formula & system & theory & result \\
\hline
the gas-phase protolysis Si(CH3)(N(CH3)2)(OCH3)2 + CH3OH → Si(N(CH3)2)(OCH3)3 + CH4 & - & ωB97X-D3(BJ) & Si-C distance (reacting bond in the first reactant) 1.86 Å; Si-C Mayer bond order (reacting bond in the first reactant) 1.18; Hirshfeld charge on the Si in the first reactant 0.49 e; H-O distance (reacting bond in the second reactant) 0.96 Å; H-O Mayer bond order (reacting bond in the second reactant) 0.98 \\
CoI(CO)3···SiH2ICH2CHCH2 product complex formed by gas-phase ligand exchange between Co(CH2CHCH2)(CO)3 and SiH2I2 & singlet state & ωB97X-D3(BJ) & Si-C distance (bond that the reaction forms) 1.87 Å; Si-C Mayer bond order (bond that the reaction forms) 1.05 \\
first intermediate in the aqueous cleavage of the Si-C bond of SiF3-CH2NH2 (a cluster model of a low-k film, as made or after a plasma) by OH⁻ & 3 further explicit waters, etchant at 1 mol/L, associative path; at this point: adduct & B3LYP-D4/C-PCM & Si-C distance (bond to the leaving group) 1.891 Å; Si-O distance (new bond) 1.675 Å; angle between the new bond and the bond to the leaving group 121 degrees \\
gas-phase protolysis Si(CH3)4 + CH3C(O)OH → Si(CH3)3(OC(CH3)(O)) + CH4 & - & ωB97X-D3(BJ) & Si-C distance (reacting bond in the first reactant) 1.88 Å; Si-C Mayer bond order (reacting bond in the first reactant) 1.12; Hirshfeld charge on the Si in the first reactant 0.39 e; H-O distance (reacting bond in the second reactant) 0.97 Å; H-O Mayer bond order (reacting bond in the second reactant) 0.95 \\
vapor-phase conversion of SiHCl2CH3 and Al(CH3)3 into SiHCl(CH3)2 and Al(CH3)2Cl by exchange of ligands & - & ωB97X-D3(BJ) & Si-C distance (new bond in the first product) 1.86 Å; Si-C Mayer bond order (new bond in the first product) 1.13; Hirshfeld charge on the Si in the first product 0.37 e; Al-Cl distance (new bond in the second product) 2.11 Å; Al-Cl Mayer bond order (new bond in the second product) 1.14; Hirshfeld charge on the Al in the second product 0.58 e \\
TS2 of aqueous HF2⁻ etching of the Si-C bond in Si(CH3)(OH)2-CH3, a low-k organosilicate glass cluster & 3 further explicit waters, etchant at 1 mol/L, associative path; at this point: Si-C breaks and H transfer & B3LYP-D4/C-PCM & Si-C distance (bond to the leaving group) 2.343 Å; magnitude of the imaginary frequency 662 cm-1 \\
first intermediate in the aqueous oxidation of the Si-C bond of SiF3-CH2SiH3 (a cluster model of SiC or SiCO) by H2O2 with F⁻ & 3 further explicit waters, etchant at 1 mol/L, its parts already together, multistep oxidation; at this point: adduct & B3LYP-D4/C-PCM & Si-C distance (bond to the leaving group) 1.857 Å \\
product complex of the gas-phase ligand exchange Pt(MeCp)(CH3)3 + SiCl4 → Pt(MeCp)(CH3)2Cl + SiCl3CH3 & singlet state & ωB97X-D3(BJ) & Si-C distance (bond that the reaction forms) 1.83 Å; Si-C Mayer bond order (bond that the reaction forms) 1.20 \\